DFT results

Within SevenNet-0 (machine-learned potential), Rb2LiInCl6 (R-3m) is found to have a highest Γ-point phonon frequency of the simulation cell of 303.2 1/cm.
ordered Sn0.125Si0.875 (Cm) was studied in PET-MAD-S 1.6 (machine-learned potential), where its highest Γ-point phonon frequency of the simulation cell equals 489.8 1/cm and its mixing enthalpy (reference states: Si and Sn, both in space group P63/mmc) equals 81.71 meV per atom.